Calculated properties

Task: estimate the r²SCAN+rVV10 result for Rb<sub>3</sub>Y<sub>2</sub>ScS<sub>6</sub> [#12].
Answer: C44 31.3 GPa, C55 31.3 GPa, C66 34.7 GPa, C15 -11.6 GPa, C25 11.6 GPa and C35 0.0 GPa

Q: What does r2SCAN give for Ca<sub>2</sub>Ag<sub>4</sub>Ga<sub>3</sub>Al [#115]?
A: The B<sub>0</sub> is 70 GPa.

Task: estimate the r²SCAN+rVV10 result for KAu2UI8 [P-1].
Answer: mean atoms-in-molecules (AIM) basin volume for K 22.2 Å^3, mean atoms-in-molecules (AIM) basin volume for Au 29.7 Å^3, mean atoms-in-molecules (AIM) basin volume for U 20.6 Å^3 and mean atoms-in-molecules (AIM) basin volume for I 47.0 Å^3

Q: What does r²SCAN+U give for GeVO<sub>4</sub> [#65]?
A: The O 2p orbital occupancy per atom is 4.9 and the band center ε_2p − E<sub>VBM</sub> of occupied O states is -3.77 eV.

Q: What does HSE06 give for K<sub>2</sub>PbBr<sub>4</sub> [#65]?
A: The calculated E<sub>g</sub>^dir is 4.35 eV, the calculated band gap including spin-orbit coupling is 3.59 eV and the calculated minimum direct band gap with spin-orbit coupling is 3.84 eV.

Q: What does r2SCAN give for Ca<sub>2</sub>MgPd<sub>5</sub>Zn<sub>2</sub> [#127]?
A: The L* is 80, the a* is 6, the yellowness (b*) is 0.00 and the CIE 1976 a,b chroma is 6.

Task: estimate the r²SCAN+rVV10 result for CeAu2Cl6 [C2/c].
Answer: calculated energy gap 0.0 eV

Q: What does r2SCAN give for Ca<sub>2</sub>YRuO<sub>6</sub> [#14]?
A: The C44 is 75.5 GPa, the C55 is 58.7 GPa, the C66 is 93.8 GPa, the C15 is -2.4 GPa, the C25 is 13.2 GPa and the C35 is -11.8 GPa.

Task: estimate the r²SCAN+rVV10 result for AgRh4Te8 [F-43m].
Answer: imaginary dielectric function ε<sub>2</sub> (interband only) at 3 eV 9.8 and imaginary dielectric function ε<sub>2</sub> (interband only) at 5 eV 5.6

Task: estimate the r2SCAN result for Y6Pt2N [P21/c].
Answer: Y 4d partial density of states at the Fermi level per eV per Y atom 1.18, Pt 5d partial density of states at the Fermi level per eV per Pt atom 0.18 and N 2p partial density of states at the Fermi level per eV per N atom 0.083

Task: estimate the r2SCAN result for Fe3AuN [Pm-3m].
Answer: Fe 3d orbital occupancy per atom 6.6, Fe 3d-band center vs. E<sub>F</sub> (occupied states) -2.98 eV, Au 5d orbital occupancy per atom 9.7, Au 5d-band center vs. E<sub>F</sub> (occupied states) -5.29 eV, N 2p orbital occupancy per atom 4.4 and N 2p-band center vs. E<sub>F</sub> (occupied states) -6.54 eV

Task: estimate the r2SCAN result for Ca<sub>3</sub>Co<sub>8</sub>B<sub>6</sub> [#69].
Answer: density of states at the Fermi level 0.36 per eV per atom

Task: estimate the HSE06 result for Li<sub>6</sub>CoOF<sub>6</sub> [#12].
Answer: calculated E<sub>g</sub>^dir 4.15 eV

Task: estimate the r²SCAN+U+rVV10 result for RbTl<sub>2</sub>CrCl<sub>6</sub> [#14].
Answer: calculated energy gap 2.4 eV

Q: What does r²SCAN+rVV10 give for C<sub>26</sub>H<sub>20</sub>N<sub>6</sub> [#2]?
A: The atomic volume is 10 Å^3/atom.

Q: What does r2SCAN give for HfMn3Rh4 [Im-3m]?
A: The ω<sub>p</sub> is 4.24 eV, the root mean square (RMS) electron velocity on the Fermi surface is 4.55 ×10⁵ m/s, the λ × ρ<sub>0</sub> is 14.3 ×10⁻¹⁶ Ω m² and the spin polarization of the current is 7 %.

Q: What does r2SCAN give for YMg<sub>2</sub>Sn<sub>3</sub> [#65]?
A: The unscreened Drude ħω_p is 6.22 eV, the lowest principal unscreened plasma frequency is 5.17 eV, the position of the lowest plasmon resonance is 13.27 eV, the negative of the ratio of the real to the imaginary part of the permittivity at 633 nm is 0.63, the α<sub>s</sub> (opaque sample) is 29 % and the visible light transmission (VLT) through a 10 nm film is 24 %.

Task: estimate the r²SCAN+rVV10 result for C14H14Br4O5 [P-1].
Answer: atomic volume 11 Å^3/atom

Task: estimate the r2SCAN result for La<sub>2</sub>MgIr<sub>3</sub>P<sub>4</sub> [#115].
Answer: magnitude of e²qQ/h at the Mg site 0.696 MHz and highest Mg NQR frequency 0.209 MHz

Task: estimate the r2SCAN result for Hf<sub>2</sub>ZrPtAu<sub>2</sub>Al<sub>3</sub> [#38].
Answer: reflectance dip wavelength 480 nm and reflectivity at the bottom of the spectral dip 47 %

Task: estimate the r2SCAN result for Zr<sub>2</sub>Ni<sub>9</sub>Zn [#123].
Answer: unscreened Drude ħω_p 2.77 eV, lowest principal unscreened plasma frequency 2.43 eV, position of the lowest plasmon resonance 15.09 eV, negative of the ratio of the real to the imaginary part of the permittivity at 633 nm 0.16, α<sub>s</sub> (opaque sample) 38 % and visible light transmission (VLT) through a 10 nm film 14 %

Task: estimate the r²SCAN+rVV10 result for Cs<sub>2</sub>CdNp<sub>2</sub>S<sub>6</sub> [#12].
Answer: nearest-neighbour Np–S distance 2.70 angstrom, nearest-neighbour Cd–S distance 2.76 angstrom and nearest-neighbour Cs–S distance 3.47 angstrom

Q: What does r2SCAN give for Ca<sub>2</sub>Cu<sub>3</sub>AgAs<sub>4</sub> [#115]?
A: The Ca 3d partial density of states at the Fermi level per eV per Ca atom is 0.15, the Cu 3d partial density of states at the Fermi level per eV per Cu atom is 0.19, the Ag 4d partial density of states at the Fermi level per eV per Ag atom is 0.12, the As 4s partial density of states at the Fermi level per eV per As atom is 0.027 and the As 4p partial density of states at the Fermi level per eV per As atom is 0.47.

Task: estimate the r2SCAN result for Ba<sub>2</sub>BiPdO<sub>6</sub> [#12].
Answer: separation of the two highest valence bands in the VBM spin channel 0.00 eV